DFT results

PBEsol ΔSCF on r2SCAN+rVV10 geometries gives a Ga atom (in C2H6GaO; bonded to C and O, and to 2 O of the surface) of the adsorbed product of the step O-GaEt2* + H2O → O-GaEt(OH)* + C2H6 (earlier: GaEt3 binds at O-H and loses Et as C2H6) on a-InGaZnO4 (6.9 OH/nm²) (adsorbed at a surface density of 0.86 × 10¹⁴ per cm²) (remark: not checked against measurements; one small patch, and a learned potential made the glass; the surface is metastable, as it has a lower form; the product may have lower forms) a core-level Ga 2p3/2 binding-energy shift (relative to Ga bonded to 3 C in gaseous GaEt3) of -0.51 eV.